DFT results

| Compound | Symmetry | Functional | Electrons per atom (filled shells, N 2p) | Band centre from the Fermi level (filled shells, N 2p) [eV] |
|---|---|---|---|---|
| Sc3Hf2TiN6 | C2/m | DFT-r2SCAN | 4.2 | -4.86 |